DFT results

* L12 PdCu3, Re_{Pd} defect, 1 in 8: TM (remark: doubtful: it includes the strain energy of another functional's geometry) substitution energy 2.56 eV
* Tl3CdSb [P21/m]: DFT (PBEsol) density 10.34 g/cm³, mean distance from Sb to its 12 nearest neighbours 3.436 Å
* InGeTe3 [P-31m]: SCAN+rVV10 (remark: doubtful) hole mass (harmonic mean over directions) 0.268 m_e
* Al3Ga3As2Sb4 [C222]: HSE12s computed band gap 0.00 eV
* MgSc3Zn [Cmcm]: HSE06 hybrid DFT computed band gap 0.00 eV
* Ti2RuZn [P4/mmm], neutral Ti-on-Ru antisite, 32-atom cell, from the pure elements: DFT (PBEsol) formation energy 1.70 eV
* HoTl3 [Pm-3m], (111) facet, 10.8 Å film: PET-OMat-S (machine-learned potential) surface energy 0.52 J/m2
* Mg3ZnSn2O8 [Imm2], Zn_{Mg}× defect (4-fold site), 28-atom cell, from the pure elements: DFT-LDA (remark: doubtful: it includes the strain energy of another functional's geometry) formation energy 2.40 eV
* K2LiScCl6 [I4/m]: MACE-MPA-0+D3(BJ) (machine-learned potential) lowest optical phonon at the zone centre (negative if imaginary) 32.24 cm⁻¹
* Pd5SnSe2, Ni substituting for Pd (10-fold site) in a sheet, 1 in 20: BEEF-vdW work function 5.10 eV
* Nb2Co2In [P4/mbm], (100) facet, 14.0 Å film: r²SCAN+rVV10 work function 4.23 eV
* HfCoNi4 [F-43m], Cu substituting for Ni, 1 in 16: MACE-MPA-0 (machine-learned potential) substitution energy 0.25 eV